Calculated properties

According to PBEsol ΔSCF on r2SCAN+rVV10 geometries, a surface Mo atom (bonded to 10 Mo, and to C and Ga of the adsorbate; 0.1 Å above the adsorbate-free surface's top heavy atom) beside reacted GaMe3 (split into CH3Ga (on Mo) and 2 × CH3 (on Mo)) on uncovered (110) face of molybdenum (adsorbate coverage of 0.89 per nm²) (remark: its lab check passed, but had no case like this; other products may be lower) has an EB(Mo 3d5/2) (EF = 0, calibrated to one experimental line) of 227.81 eV and a Mo 3d5/2 BE shift from the substrate signal of -0.09 eV.